Relaxed structures from a DFT study of N on Si's site at the Si core of the basal 90° Shockley partial in SiC (P63mc)

They can include metastable forms and reference structures, such as a clean host or a free molecule. Learned potentials proposed many of the starting structures, and made any amorphous part.

The defect in the dipole's cell (C448NSi447, charge -1), relaxed in r2SCAN:
896
Lattice="19.5527 -20.1928 -1.5565 17.7566 20.1928 1.5522 0 0 12.3107" pbc="T T T"
Si 8.974 -2.387 -0.184
C 8.889 -5.506 -0.064
C 17.575 -17.964 -0.019
Si 19.366 -17.342 -0.012
C 19.454 -15.449 -0.012
Si 15.937 -14.795 -0.016
Si 21.242 -14.822 -0.011
C 15.971 -12.904 -0.014
C 21.284 -12.92 -0.011
Si 14.206 -12.273 -0.016
Si 19.513 -12.285 -0.011
Si 24.853 -12.306 -0.016
C 14.206 -10.4 -0.015
C 19.522 -10.393 -0.009
C 24.865 -10.395 -0.008
Si 12.43 -9.791 -0.018
Si 17.744 -9.762 -0.01
Si 28.432 -9.755 -0.01
Si 23.085 -9.749 -0.006
C 12.412 -7.916 -0.021
C 17.722 -7.87 -0.007
C 23.077 -7.839 0.001
C 28.441 -7.827 -0.001
Si 8.883 -7.356 -0.038
Si 14.172 -7.282 -0.011
Si 19.493 -7.235 -0.002
Si 24.858 -7.186 0.004
Si 30.231 -7.198 -0.011
C 14.13 -5.405 -0.006
C 19.438 -5.348 0.003
C 24.832 -5.276 0.018
C 30.255 -5.28 -0.014
Si 10.644 -4.888 -0.019
Si 5.408 -4.815 -0.024
Si 15.876 -4.747 0
Si 21.205 -4.696 0.008
Si 32.074 -4.683 -0.009
Si 26.616 -4.603 0.045
C 10.652 -3.057 -0.007
C 5.489 -2.928 -0.02
C 15.774 -2.856 0.01
C 21.088 -2.807 0.008
C 32.155 -2.778 -0.017
Si 13.991 -2.254 0.009
Si 3.788 -2.24 0.009
Si 19.274 -2.195 0.01
Si 30.361 -2.099 -0.028
C 13.786 -0.366 0.033
C 19.064 -0.311 0.012
C 36.006 -0.303 -0.009
C 24.4 -0.097 0.046
Si 22.573 0.391 0.049
C 26.569 -2.672 0.103
Si 24.683 -2.034 0.095
C 4.052 -0.347 0.069
Si 5.93 0.243 0.122
Si 11.993 0.228 0.074
Si 27.045 0.608 0.318
N 25.367 0.783 0.836
Si 9.406 0.204 1.204
C 8.071 -3.029 1.363
C 8.968 2.096 1.415
C 25.011 2.174 1.376
C 20.229 -17.98 1.53
Si 22.037 -17.362 1.535
C 22.119 -15.466 1.529
C 16.804 -15.432 1.522
Si 18.582 -14.808 1.525
Si 23.919 -14.849 1.523
C 13.327 -12.882 1.522
C 18.623 -12.911 1.527
C 23.954 -12.938 1.525
Si 16.857 -12.28 1.525
Si 22.179 -12.292 1.528
C 11.55 -10.412 1.521
C 16.861 -10.397 1.527
C 22.191 -10.392 1.532
C 27.539 -10.406 1.528
Si 9.773 -9.812 1.517
Si 15.085 -9.775 1.525
Si 20.41 -9.757 1.532
Si 25.76 -9.748 1.532
C 9.765 -7.945 1.507
C 15.064 -7.892 1.526
C 20.393 -7.859 1.536
C 25.761 -7.828 1.54
Si 11.53 -7.326 1.524
Si 16.826 -7.254 1.532
Si 22.17 -7.216 1.54
Si 27.545 -7.178 1.544
C 6.256 -5.459 1.513
C 11.509 -5.464 1.529
C 16.773 -5.369 1.538
C 22.121 -5.325 1.546
Si 8.029 -4.879 1.456
Si 13.243 -4.787 1.532
Si 18.53 -4.722 1.542
Si 29.371 -4.64 1.539
C 2.886 -2.872 1.539
C 13.168 -2.896 1.546
C 18.414 -2.831 1.547
C 29.434 -2.738 1.536
Si 6.372 -2.359 1.525
Si 11.397 -2.311 1.529
Si 33.108 -2.17 1.525
C 1.342 -0.317 1.548
C 21.7 -0.292 1.546
C 33.349 -0.278 1.494
Si 35.151 0.337 1.52
Si 29.857 0.408 1.498
C 3.352 2.194 1.55
C 19.733 2.219 1.545
C 30.073 2.296 1.543
Si 5.181 2.797 1.545
Si 10.754 2.758 1.518
Si 16.16 2.82 1.549
Si 21.484 2.856 1.548
Si 31.849 2.894 1.534
C 5.248 4.698 1.537
C 10.689 4.661 1.533
C 16.07 4.712 1.543
C 21.401 4.744 1.538
C 26.664 4.838 1.549
C 31.92 4.781 1.534
Si 7.056 5.31 1.511
Si 12.472 5.316 1.541
Si 17.843 5.352 1.541
Si 23.16 5.373 1.535
Si 28.429 5.453 1.533
C 7.077 7.231 1.53
C 12.444 7.228 1.542
C 17.8 7.249 1.539
C 23.124 7.264 1.536
C 28.426 7.319 1.533
Si 10.655 7.857 1.54
Si 16.015 7.869 1.542
Si 21.348 7.875 1.537
Si 26.65 7.908 1.539
C 10.658 9.775 1.545
C 16.008 9.765 1.543
C 21.332 9.758 1.536
C 26.644 9.772 1.532
Si 14.23 10.403 1.545
Si 19.561 10.391 1.54
Si 24.868 10.377 1.533
C 24.866 12.247 1.53
C 14.251 12.31 1.548
C 19.573 12.284 1.542
Si 16.039 12.93 1.546
Si 21.348 12.894 1.539
C 16.094 14.825 1.548
C 21.389 14.778 1.54
Si 17.889 15.449 1.548
Si 16.251 17.995 1.55
C 27.551 -5.261 1.558
Si 23.895 -4.653 1.555
C 23.777 -2.767 1.56
Si 16.615 -2.215 1.55
Si 21.949 -2.163 1.552
Si 27.625 -2.069 1.615
C 11.156 -0.421 1.595
C 16.394 -0.33 1.565
Si 3.149 0.302 1.566
Si 14.575 0.285 1.588
Si 19.913 0.324 1.555
C 14.385 2.178 1.553
Si 26.689 2.989 1.568
C 18.002 17.346 1.553
C 28.028 -0.196 1.685
C 6.744 -0.524 1.758
C 8.277 -0.528 2.472
Si 8.808 -2.358 2.906
Si 8.883 -7.343 3.041
C 8.878 -5.482 3.018
Si 10.618 -4.832 3.05
C 30.776 -0.244 2.985
Si 32.531 0.361 3.036
Si 7.942 2.72 2.973
Si 24.127 2.745 3.026
C 7.955 4.643 3.028
C 24.062 4.698 3.041
C 17.57 -17.964 3.059
Si 19.362 -17.341 3.065
C 19.451 -15.448 3.065
Si 15.947 -14.782 3.062
Si 21.24 -14.821 3.066
C 15.977 -12.897 3.064
C 21.282 -12.92 3.066
Si 14.208 -12.277 3.063
Si 19.511 -12.286 3.067
Si 24.855 -12.308 3.062
C 14.208 -10.403 3.064
C 19.52 -10.395 3.069
C 24.867 -10.398 3.07
Si 12.433 -9.796 3.059
Si 17.743 -9.764 3.068
Si 23.084 -9.752 3.072
Si 28.432 -9.755 3.069
C 12.419 -7.927 3.057
C 17.72 -7.873 3.071
C 23.076 -7.844 3.077
C 28.44 -7.827 3.081
Si 14.174 -7.283 3.063
Si 19.491 -7.237 3.076
Si 24.857 -7.19 3.08
Si 30.231 -7.199 3.079
C 14.134 -5.406 3.067
C 19.435 -5.35 3.081
C 24.828 -5.288 3.088
C 30.257 -5.283 3.087
Si 5.409 -4.821 3.062
Si 15.876 -4.744 3.077
Si 21.203 -4.701 3.085
Si 32.08 -4.692 3.075
Si 26.611 -4.603 3.089
C 5.495 -2.942 3.071
C 10.575 -2.937 3.058
C 15.771 -2.852 3.086
C 21.083 -2.812 3.088
C 32.172 -2.797 3.075
C 26.558 -2.682 3.091
Si 3.783 -2.249 3.079
Si 13.982 -2.247 3.091
Si 19.272 -2.195 3.088
Si 24.643 -2.051 3.082
Si 30.394 -2.108 3.068
C 3.971 -0.351 3.108
C 13.701 -0.365 3.145
C 19.046 -0.314 3.084
C 35.995 -0.302 3.07
Si 5.765 0.24 3.146
Si 0.498 0.321 3.09
Si 17.253 0.31 3.093
Si 22.587 0.312 3.082
C 6.068 2.131 3.068
C 11.664 2.12 3.089
C 17.073 2.204 3.085
C 22.361 2.214 3.072
C 32.702 2.255 3.066
C 27.522 2.388 3.134
Si 13.457 2.782 3.093
Si 18.834 2.837 3.081
Si 34.477 2.87 3.07
Si 29.269 2.998 3.083
C 13.379 4.681 3.082
C 18.744 4.727 3.078
C 29.3 4.852 3.07
Si 9.76 5.281 3.067
Si 15.161 5.334 3.083
Si 20.508 5.364 3.074
Si 25.782 5.414 3.087
Si 31.068 5.436 3.073
C 9.758 7.21 3.078
C 15.123 7.239 3.081
C 20.465 7.255 3.074
C 25.77 7.292 3.077
Si 7.978 7.867 3.073
Si 13.335 7.861 3.083
Si 18.687 7.873 3.077
Si 23.998 7.889 3.07
Si 29.31 7.915 3.075
C 13.332 9.768 3.084
C 18.674 9.762 3.078
C 23.985 9.76 3.071
Si 11.553 10.423 3.084
Si 16.9 10.397 3.081
Si 22.214 10.382 3.074
C 11.567 12.347 3.089
C 16.919 12.297 3.084
C 22.218 12.265 3.076
Si 18.7 12.915 3.082
Si 23.991 12.864 3.069
Si 13.364 12.955 3.086
C 18.752 14.806 3.085
C 13.408 14.855 3.086
Si 20.538 15.425 3.082
Si 15.217 15.469 3.086
C 15.323 17.368 3.086
Si 18.908 17.979 3.092
C 24.286 -0.289 3.153
Si 11.824 0.219 3.19
Si 27.809 0.566 3.421
Si 8.34 0.213 4.295
C 8.057 -3.008 4.496
Si 29.928 0.537 4.452
C 8.796 2.081 4.504
C 20.228 -17.978 4.603
Si 22.035 -17.359 4.609
C 22.118 -15.464 4.603
C 16.804 -15.434 4.601
Si 18.582 -14.809 4.605
Si 23.919 -14.848 4.598
C 13.324 -12.888 4.601
C 18.623 -12.912 4.606
C 23.954 -12.937 4.6
Si 16.857 -12.28 4.605
Si 22.178 -12.293 4.605
C 11.551 -10.411 4.597
C 16.86 -10.396 4.607
C 22.191 -10.394 4.61
C 27.539 -10.408 4.605
Si 9.773 -9.812 4.59
Si 15.085 -9.773 4.603
Si 20.409 -9.759 4.609
Si 25.76 -9.749 4.61
C 9.766 -7.947 4.579
C 15.063 -7.889 4.605
C 20.391 -7.861 4.614
C 25.76 -7.829 4.618
Si 11.529 -7.324 4.587
Si 16.825 -7.253 4.61
Si 22.168 -7.22 4.617
Si 27.541 -7.172 4.621
C 6.257 -5.465 4.594
C 11.508 -5.458 4.582
C 16.772 -5.369 4.616
C 22.12 -5.332 4.624
C 27.531 -5.242 4.635
Si 8.021 -4.87 4.554
Si 13.249 -4.797 4.606
Si 18.529 -4.723 4.62
Si 23.899 -4.67 4.632
Si 29.332 -4.599 4.614
C 2.889 -2.867 4.619
C 13.183 -2.917 4.618
C 18.413 -2.832 4.626
C 23.8 -2.798 4.64
C 29.334 -2.633 4.608
Si 11.417 -2.364 4.629
Si 6.376 -2.301 4.608
Si 16.616 -2.215 4.626
Si 21.957 -2.165 4.626
Si 33.118 -2.173 4.605
C 1.356 -0.318 4.638
C 16.406 -0.33 4.633
C 21.653 -0.296 4.615
C 33.342 -0.28 4.592
Si 14.6 0.287 4.646
Si 19.887 0.321 4.624
Si 25.068 0.338 4.606
Si 35.146 0.338 4.608
C 3.366 2.188 4.633
C 14.4 2.18 4.627
C 19.724 2.217 4.618
C 24.967 2.25 4.628
C 30.134 2.387 4.608
Si 10.685 2.685 4.601
Si 5.201 2.782 4.628
Si 16.167 2.823 4.624
Si 21.48 2.845 4.602
Si 31.883 2.933 4.608
C 10.656 4.62 4.613
C 5.256 4.688 4.617
C 16.075 4.713 4.62
C 21.401 4.736 4.606
C 26.664 4.825 4.635
C 31.939 4.808 4.611
Si 7.064 5.296 4.59
Si 12.455 5.296 4.618
Si 17.846 5.353 4.617
Si 23.161 5.362 4.583
Si 28.423 5.442 4.619
C 7.08 7.223 4.608
C 12.436 7.216 4.619
C 17.801 7.249 4.616
C 23.125 7.256 4.598
C 28.427 7.313 4.615
Si 10.653 7.857 4.617
Si 16.017 7.869 4.619
Si 21.349 7.872 4.609
Si 26.65 7.904 4.613
C 10.657 9.775 4.622
C 16.008 9.765 4.62
C 21.332 9.756 4.613
C 26.644 9.768 4.607
Si 14.23 10.406 4.622
Si 19.561 10.389 4.617
Si 24.869 10.377 4.608
C 24.867 12.25 4.606
C 14.25 12.313 4.624
C 19.573 12.282 4.619
Si 16.039 12.931 4.623
Si 21.347 12.893 4.616
C 16.093 14.826 4.624
C 21.388 14.776 4.619
Si 17.889 15.45 4.624
C 18 17.349 4.63
Si 16.247 17.995 4.627
Si 27.362 -2.06 4.678
C 6.593 -0.404 4.688
Si 3.176 0.297 4.665
Si 26.66 2.958 4.664
C 11.027 -0.534 4.84
C 26.877 -0.238 4.804
C 9.483 -0.555 5.515
Si 8.974 -2.387 5.971
C 17.578 -17.964 6.135
Si 19.368 -17.342 6.142
C 19.455 -15.448 6.143
Si 15.939 -14.794 6.139
Si 21.243 -14.822 6.144
C 15.971 -12.903 6.142
C 21.284 -12.92 6.145
Si 14.207 -12.274 6.139
Si 19.512 -12.286 6.145
Si 24.853 -12.307 6.14
C 14.206 -10.4 6.14
C 19.521 -10.395 6.148
C 24.866 -10.396 6.148
Si 12.43 -9.79 6.136
Si 17.743 -9.763 6.146
Si 23.084 -9.752 6.15
Si 28.432 -9.757 6.145
C 12.412 -7.915 6.134
C 17.721 -7.872 6.149
Si 8.883 -7.356 6.115
Si 14.172 -7.281 6.144
Si 30.232 -7.202 6.143
C 8.889 -5.506 6.09
C 14.131 -5.404 6.15
C 30.258 -5.287 6.139
Si 10.645 -4.888 6.136
Si 5.408 -4.815 6.131
Si 32.076 -4.687 6.145
C 10.653 -3.056 6.149
C 5.489 -2.928 6.135
C 32.159 -2.782 6.138
Si 30.367 -2.106 6.123
C 36.003 -0.303 6.142
C 30.63 -0.214 6.063
Si 22.485 0.338 6.144
Si 32.481 0.371 6.113
C 11.691 2.121 6.145
C 22.348 2.239 6.15
C 32.695 2.257 6.145
Si 7.953 2.723 6.092
Si 24.07 2.918 6.128
C 7.958 4.646 6.128
C 24.032 4.792 6.136
Si 9.76 5.284 6.147
Si 20.511 5.363 6.147
C 20.468 7.256 6.15
Si 23.995 7.887 6.143
C 23.983 9.76 6.145
Si 23.991 12.861 6.147
C 23.075 -7.845 6.156
C 28.44 -7.829 6.154
Si 19.49 -7.238 6.153
Si 24.858 -7.195 6.161
C 19.435 -5.35 6.159
C 24.83 -5.294 6.175
Si 15.877 -4.746 6.156
Si 21.203 -4.702 6.162
Si 26.614 -4.614 6.198
C 15.776 -2.855 6.166
C 21.082 -2.812 6.168
Si 13.992 -2.253 6.165
Si 3.788 -2.24 6.164
Si 19.269 -2.195 6.166
Si 24.628 -2.117 6.191
C 13.788 -0.365 6.19
C 4.052 -0.347 6.225
C 19.041 -0.312 6.175
C 24.228 -0.27 6.16
Si 11.994 0.228 6.231
Si 0.493 0.323 6.163
Si 17.242 0.31 6.179
C 6.098 2.14 6.184
C 17.07 2.204 6.167
C 27.517 2.352 6.215
Si 13.469 2.794 6.157
Si 18.833 2.837 6.158
Si 29.264 2.944 6.163
Si 34.476 2.867 6.151
C 13.384 4.688 6.158
C 18.746 4.727 6.155
C 29.294 4.82 6.157
Si 15.164 5.337 6.157
Si 25.783 5.434 6.163
Si 31.062 5.425 6.151
C 9.759 7.212 6.155
C 15.125 7.24 6.157
C 25.772 7.304 6.155
Si 7.978 7.866 6.15
Si 13.336 7.86 6.157
Si 18.688 7.873 6.154
Si 29.311 7.918 6.151
C 13.334 9.766 6.159
C 18.674 9.762 6.156
Si 11.555 10.418 6.161
Si 16.9 10.397 6.159
Si 22.213 10.382 6.151
C 11.573 12.335 6.166
C 16.918 12.297 6.161
C 22.217 12.265 6.153
Si 18.7 12.916 6.159
Si 13.366 12.951 6.165
C 18.752 14.808 6.161
C 13.414 14.85 6.167
Si 20.538 15.428 6.16
Si 15.22 15.468 6.165
C 15.329 17.366 6.166
Si 18.91 17.979 6.172
C 26.56 -2.685 6.26
Si 5.93 0.243 6.278
Si 27.159 0.535 6.516
Si 9.407 0.204 7.359
C 8.071 -3.029 7.518
Si 8.029 -4.879 7.611
C 33.354 -0.279 7.646
Si 25.077 0.536 7.567
C 8.968 2.096 7.57
C 20.229 -17.98 7.685
Si 22.038 -17.362 7.69
C 22.119 -15.465 7.685
C 16.808 -15.431 7.677
Si 18.584 -14.807 7.68
Si 23.919 -14.849 7.679
C 13.328 -12.879 7.678
C 18.624 -12.911 7.683
C 23.954 -12.938 7.68
Si 16.858 -12.279 7.68
Si 22.179 -12.292 7.684
C 11.55 -10.408 7.675
C 16.861 -10.396 7.683
C 22.191 -10.393 7.688
C 27.54 -10.407 7.684
Si 9.773 -9.809 7.671
Si 15.085 -9.774 7.68
Si 20.409 -9.758 7.687
Si 25.76 -9.749 7.689
C 9.765 -7.943 7.662
C 15.064 -7.891 7.682
C 20.391 -7.86 7.692
C 25.761 -7.829 7.699
Si 11.53 -7.325 7.679
Si 16.826 -7.253 7.688
Si 22.168 -7.22 7.695
Si 27.547 -7.182 7.699
C 6.256 -5.459 7.668
C 11.509 -5.464 7.685
C 16.774 -5.369 7.694
C 22.118 -5.329 7.703
C 27.556 -5.266 7.713
Si 13.243 -4.786 7.688
Si 18.53 -4.722 7.699
Si 23.892 -4.67 7.71
Si 29.381 -4.652 7.693
C 2.886 -2.872 7.694
C 13.168 -2.896 7.702
C 18.415 -2.83 7.708
C 23.773 -2.784 7.726
C 29.452 -2.757 7.69
Si 6.372 -2.359 7.68
Si 11.397 -2.311 7.684
Si 16.615 -2.215 7.709
Si 21.94 -2.171 7.71
Si 33.112 -2.172 7.679
C 1.34 -0.317 7.703
C 16.395 -0.329 7.73
C 21.688 -0.291 7.713
Si 3.148 0.302 7.721
Si 14.575 0.285 7.748
Si 19.897 0.326 7.711
Si 35.154 0.337 7.673
Si 29.918 0.394 7.668
C 3.351 2.194 7.705
C 14.386 2.178 7.71
C 19.727 2.22 7.7
C 30.085 2.29 7.7
C 24.913 2.391 7.685
Si 5.181 2.797 7.7
Si 10.755 2.758 7.673
Si 16.16 2.82 7.705
Si 21.474 2.86 7.688
Si 31.856 2.894 7.689
Si 26.662 2.99 7.739
C 5.248 4.698 7.692
C 10.689 4.661 7.689
C 16.071 4.712 7.699
C 21.399 4.747 7.69
C 26.667 4.849 7.713
C 31.923 4.781 7.69
Si 7.056 5.309 7.666
Si 12.472 5.316 7.697
Si 17.845 5.352 7.695
Si 23.148 5.402 7.681
Si 28.426 5.458 7.69
C 7.078 7.231 7.685
C 12.445 7.227 7.697
C 17.801 7.249 7.694
C 23.119 7.282 7.685
C 28.428 7.324 7.689
Si 10.655 7.856 7.696
Si 16.016 7.869 7.697
Si 21.344 7.883 7.689
Si 26.652 7.914 7.691
C 10.658 9.774 7.7
C 16.008 9.764 7.698
C 21.329 9.762 7.691
C 26.644 9.776 7.685
Si 14.23 10.403 7.7
Si 19.559 10.393 7.694
Si 24.867 10.376 7.685
C 24.865 12.246 7.684
C 14.251 12.31 7.703
C 19.572 12.285 7.697
Si 16.039 12.93 7.701
Si 21.347 12.895 7.693
C 16.094 14.825 7.703
C 21.389 14.778 7.695
Si 17.889 15.449 7.702
C 18.001 17.346 7.708
Si 16.251 17.995 7.704
Si 27.655 -2.089 7.765
C 11.156 -0.421 7.751
C 6.744 -0.524 7.913
C 28.153 -0.236 7.889
C 8.277 -0.528 8.627
Si 8.808 -2.358 9.061
Si 7.942 2.72 9.129
C 17.573 -17.963 9.216
Si 19.364 -17.34 9.222
C 19.452 -15.447 9.221
Si 15.951 -14.779 9.217
Si 21.24 -14.821 9.222
C 15.979 -12.895 9.22
C 21.283 -12.919 9.222
Si 14.21 -12.275 9.218
Si 19.511 -12.285 9.223
Si 24.855 -12.308 9.218
C 14.208 -10.402 9.219
C 19.521 -10.393 9.226
C 24.867 -10.397 9.226
Si 12.432 -9.794 9.215
Si 17.743 -9.763 9.224
Si 23.085 -9.75 9.228
Si 28.432 -9.756 9.226
C 12.418 -7.926 9.213
C 17.722 -7.871 9.227
C 23.077 -7.84 9.234
C 28.441 -7.828 9.238
Si 8.882 -7.343 9.197
Si 14.174 -7.282 9.219
Si 19.492 -7.236 9.231
Si 24.858 -7.187 9.239
Si 30.233 -7.201 9.236
C 8.878 -5.481 9.174
C 14.133 -5.405 9.223
C 19.439 -5.348 9.238
C 24.83 -5.275 9.249
C 30.261 -5.286 9.244
Si 5.409 -4.821 9.218
Si 10.618 -4.832 9.205
Si 15.876 -4.744 9.233
Si 21.206 -4.697 9.244
Si 32.084 -4.694 9.231
Si 26.62 -4.611 9.242
C 5.495 -2.942 9.227
C 10.575 -2.937 9.214
C 15.77 -2.852 9.243
C 32.18 -2.8 9.232
C 26.572 -2.682 9.243
Si 3.783 -2.249 9.234
Si 13.982 -2.247 9.247
Si 19.274 -2.196 9.249
Si 24.684 -2.101 9.223
Si 30.407 -2.108 9.224
C 35.995 -0.301 9.226
C 24.412 -0.228 9.155
C 30.817 -0.247 9.16
Si 0.499 0.321 9.245
Si 22.569 0.364 9.221
Si 32.558 0.362 9.199
C 6.067 2.131 9.223
C 11.664 2.12 9.245
C 17.076 2.205 9.244
C 22.358 2.252 9.232
C 32.713 2.257 9.221
Si 13.457 2.783 9.249
Si 18.834 2.84 9.238
Si 24.071 2.945 9.22
Si 34.485 2.872 9.225
Si 29.28 3.002 9.232
C 7.954 4.643 9.184
C 13.379 4.682 9.238
C 18.745 4.729 9.234
C 24.03 4.814 9.23
C 29.304 4.856 9.224
Si 9.76 5.281 9.223
Si 15.161 5.335 9.238
Si 20.506 5.37 9.229
Si 25.783 5.45 9.242
Si 31.072 5.439 9.228
C 9.758 7.21 9.233
C 15.124 7.239 9.236
C 20.466 7.261 9.229
C 25.771 7.316 9.233
Si 7.978 7.866 9.229
Si 13.335 7.861 9.238
Si 18.686 7.875 9.232
Si 23.994 7.9 9.227
Si 29.312 7.921 9.228
C 13.332 9.768 9.24
C 18.673 9.764 9.234
C 23.983 9.768 9.226
Si 11.553 10.422 9.24
Si 16.899 10.398 9.236
Si 22.211 10.387 9.23
C 11.568 12.345 9.245
C 16.918 12.297 9.239
C 22.216 12.268 9.231
Si 18.699 12.917 9.237
Si 23.99 12.864 9.224
Si 13.365 12.953 9.241
C 18.752 14.807 9.24
C 13.41 14.853 9.242
Si 20.537 15.425 9.237
Si 15.219 15.468 9.242
C 15.325 17.367 9.242
Si 18.908 17.979 9.247
C 21.09 -2.806 9.256
C 3.97 -0.35 9.263
C 13.7 -0.365 9.302
C 19.067 -0.312 9.257
Si 5.764 0.24 9.301
Si 11.823 0.22 9.347
Si 17.261 0.311 9.258
C 27.533 2.385 9.284
Si 27.873 0.572 9.589
Si 8.339 0.213 10.45
Si 29.964 0.546 10.615
Si 9.773 -9.811 10.748
C 9.766 -7.947 10.736
Si 11.529 -7.323 10.743
C 6.257 -5.465 10.75
C 11.507 -5.458 10.738
Si 8.02 -4.87 10.71
C 8.057 -3.008 10.651
Si 25.118 0.431 10.719
C 8.796 2.081 10.66
C 24.962 2.316 10.724
Si 7.064 5.296 10.746
C 20.228 -17.978 10.76
Si 22.035 -17.359 10.765
C 22.118 -15.464 10.759
C 16.804 -15.433 10.757
Si 18.583 -14.808 10.761
Si 23.919 -14.847 10.754
C 13.325 -12.885 10.756
C 18.624 -12.911 10.762
C 23.953 -12.937 10.756
Si 16.857 -12.279 10.761
Si 22.178 -12.291 10.761
C 11.551 -10.41 10.754
C 16.861 -10.395 10.762
C 22.192 -10.391 10.765
C 27.539 -10.407 10.761
Si 15.085 -9.772 10.759
Si 20.412 -9.754 10.765
Si 25.76 -9.747 10.766
C 15.063 -7.889 10.76
C 20.397 -7.853 10.769
C 25.76 -7.825 10.775
Si 16.826 -7.253 10.766
Si 22.176 -7.209 10.773
Si 27.542 -7.17 10.778
C 16.773 -5.369 10.771
C 22.135 -5.309 10.781
C 27.533 -5.237 10.792
Si 13.249 -4.798 10.762
Si 18.529 -4.722 10.777
Si 23.914 -4.631 10.797
Si 29.334 -4.596 10.769
C 2.889 -2.866 10.775
C 13.181 -2.918 10.774
C 18.412 -2.832 10.783
C 23.833 -2.705 10.812
C 29.334 -2.625 10.76
Si 11.416 -2.364 10.784
Si 6.375 -2.301 10.763
Si 16.615 -2.216 10.782
Si 21.969 -2.156 10.793
Si 33.121 -2.171 10.763
Si 27.371 -2.048 10.834
C 6.592 -0.404 10.843
C 1.356 -0.317 10.794
C 16.409 -0.33 10.79
C 21.763 -0.278 10.792
C 33.353 -0.279 10.758
Si 3.176 0.297 10.82
Si 14.6 0.287 10.802
Si 19.93 0.33 10.789
Si 35.152 0.338 10.769
C 3.366 2.188 10.789
C 14.401 2.181 10.783
C 19.731 2.221 10.778
C 30.15 2.397 10.758
Si 10.685 2.685 10.757
Si 5.201 2.783 10.783
Si 16.168 2.824 10.781
Si 21.473 2.865 10.773
Si 31.895 2.94 10.761
Si 26.673 2.991 10.803
C 10.656 4.62 10.768
C 5.256 4.688 10.772
C 16.075 4.714 10.776
C 21.398 4.752 10.768
C 26.668 4.849 10.782
C 31.944 4.813 10.765
Si 12.455 5.296 10.774
Si 17.846 5.354 10.774
Si 23.144 5.414 10.764
Si 28.43 5.454 10.771
C 7.08 7.224 10.763
C 12.436 7.217 10.775
C 17.802 7.251 10.772
C 23.117 7.29 10.767
C 28.429 7.321 10.768
Si 10.653 7.857 10.773
Si 16.017 7.87 10.774
Si 21.342 7.886 10.769
Si 26.653 7.914 10.77
C 10.658 9.775 10.778
C 16.008 9.765 10.775
C 21.328 9.765 10.769
C 26.644 9.775 10.764
Si 14.23 10.406 10.777
Si 19.558 10.394 10.773
Si 24.868 10.38 10.765
C 14.25 12.313 10.78
C 19.571 12.285 10.775
C 24.867 12.252 10.762
Si 16.039 12.931 10.778
Si 21.346 12.895 10.772
C 16.093 14.826 10.78
C 21.388 14.777 10.774
Si 17.889 15.451 10.78
C 18.001 17.349 10.786
Si 16.248 17.995 10.783
C 26.879 -0.218 10.931
C 11.025 -0.534 10.995
C 9.482 -0.555 11.67
C 30.623 -0.208 12.227
Si 7.953 2.723 12.248
Si 0.494 0.323 12.32
Si 17.252 0.311 12.33
Si 32.48 0.373 12.275
C 6.098 2.14 12.339
C 11.69 2.121 12.3
C 17.074 2.204 12.322
C 22.361 2.268 12.31
C 32.695 2.259 12.303
C 27.539 2.371 12.344
Si 13.469 2.794 12.312
Si 18.835 2.838 12.32
Si 24.09 2.931 12.254
Si 34.477 2.868 12.308
Si 29.277 2.955 12.308
C 7.958 4.646 12.283
C 13.384 4.689 12.313
C 18.745 4.728 12.313
C 24.038 4.799 12.292
C 29.299 4.828 12.307
Si 9.76 5.284 12.302
Si 15.164 5.338 12.313
Si 20.508 5.367 12.311
Si 25.786 5.442 12.315
Si 31.066 5.429 12.305
C 9.759 7.212 12.31
C 15.125 7.24 12.313
C 20.466 7.258 12.309
C 25.772 7.31 12.31
Si 7.978 7.867 12.306
Si 13.336 7.861 12.312
Si 18.687 7.875 12.312
Si 23.995 7.895 12.309
Si 29.311 7.92 12.307
C 13.334 9.767 12.315
C 18.673 9.763 12.312
C 23.984 9.765 12.305
Si 11.555 10.418 12.318
Si 16.9 10.398 12.315
Si 22.212 10.385 12.308
C 11.573 12.336 12.324
C 16.918 12.298 12.317
C 22.217 12.266 12.309
Si 18.7 12.917 12.315
Si 23.991 12.862 12.304
Si 13.367 12.951 12.322
C 18.752 14.808 12.317
C 13.415 14.851 12.325
Si 20.538 15.428 12.316
Si 15.221 15.468 12.321
C 15.33 17.366 12.323
Si 18.91 17.979 12.328
